{"formula": "amorphous HfO2 with 6.7 OH per nm²", "case": "surface Hf atom (bonded to 6 O and H, and to Si of the adsorbate; 1.6 Å below the adsorbate-free surface's top heavy atom) beside intact adsorbed SiH2, coverage 0.84 per nm²", "xc": "PBEsol ΔSCF on r2SCAN+rVV10 geometries", "remark": "its lab check passed, but had no case like this; one small patch, and a learned potential made the glass; its calibration, in a metal, may not carry over; at best metastable, as a reacted form is lower; a bond of the surface opens; less sure for a transition metal in a compound", "Hf 4f7/2 BE (vs. E_vac of the adsorbate-free surface, one-point calibration to experiment) [eV]": 19.78}